1. CIF3 (Cmce, orthorhombic): r2SCAN+rVV10 depth of the in-gap state of the self-trapped hole 1.00 eV, EST (hole) 0.16 eV, hole polaron hopping barrier 0.105 eV
2. Bi7Cu16TaO32 (bismuth copper tantalum oxide) (C2, monoclinic): r2SCAN+U incompressibility 158 GPa
3. SrCa3O4 (strontium calcium oxide) (Pm-3m, cubic): r2SCAN with spin-orbit coupling electronic band gap Eg at the r²SCAN+SOC level 3.86 eV
4. Ag2HgGeSe3S (Cm): the study of doping limits (r2SCAN+rVV10, against HSE06's band edges) n-type dopability limit below the conduction-band minimum (CBM) 0.01 eV, Fermi-level limit for hole doping, measured upward from the top of the valence band 0.26 eV
5. Au2CdGeTe2Se2 (C2, monoclinic): a search for surface states (r2SCAN+rVV10) (remark: may differ on a face or cut of like energy) calculated surface Eg with a semi-local functional 1.22 eV
6. CaMgO2 (calcium magnesium oxide) (R-3m, rhombohedral): r2SCAN+rVV10 density 3.51 g/cm^3, energy relative to competing phases 92 meV atom⁻¹, cohesion energy 5.49 eV per atom
7. Cd2TeO5 (P2_1/c, monoclinic): r2SCAN (remark: the crystal is unstable) reaction energy for O2 evolution 1.26 eV per molecule
8. Zr3O (zirconium oxide) (R-3c, rhombohedral), (11-20) face: r2SCAN+rVV10 surface energy γ 2.15 J/m²
9. Hg3ZnTe4 (I-42m): r2SCAN+rVV10 density 7.41 g/cm^3, energy relative to competing phases 4 meV atom⁻¹, cohesion energy 1.97 eV per atom
10. clinopyroxene CoSrGe2O6: r2SCAN density 5.13 g/cm^3, energy relative to competing phases 7 meV atom⁻¹, cohesion energy 5.17 eV per atom
11. Mg8Hg7SnO16 (magnesium mercury tin oxide) (C2/m, monoclinic): B3LYP calculated electronic band gap Eg with SOC included 0.98 eV, density 7.34 g/cm^3, energy relative to competing phases 168 meV atom⁻¹
12. tetragonal HfSrO3 (I4/mcm, tetragonal), Cu_{i} defect: r2SCAN, against HSE06's band edges donor CTL below the CB minimum 1.05 eV, acceptor charge transition level referenced to the VBM 4.68 eV, depth of the defect's deepest level from the nearer band edge 2.07 eV
13. LiZn2AlSe4 (I-42m): HSE06 calculated energy band gap 3.16 eV
14. In3AgP2Te2 (P-4m2, tetragonal), Al_{i} defect: r2SCAN+rVV10 (remark: with one In atom pushed out of its site, may include the filling of a band, with the framework broken) binding energy of a single interstitial Al atom -1.44 eV
15. TiCoB3 (titanium cobalt boride) (Cmcm, orthorhombic), (131) face, slab: large: r2SCAN adsorption energy of H2O calculated with the r²SCAN functional -0.85 eV, adsorption energy of NH3 calculated with the r²SCAN functional -1.18 eV, adsorption energy of H2O relative to that of NH3 at the r²SCAN level 0.325 eV
16. clinopyroxene MnCaSi2O6: r2SCAN largest atom-resolved magnetic moment 4.18 μB, saturation magnetisation μ_0M_s 0.00 T, magnetic energy difference ΔE = E_other − EFM (lowest-energy other order) -13 meV per magnetic atom